First-principles data

[r2SCAN meta-GGA] MgHgS2 (Cm) (remark: without LO-TO splitting): highest-frequency Γ mode without LO–TO splitting = 350 1/cm
[r2SCAN+rVV10] orthorhombic Nb₄SiTe₄ (Pbam) (remark: without LO-TO splitting): highest-frequency Γ mode without LO–TO splitting = 530 1/cm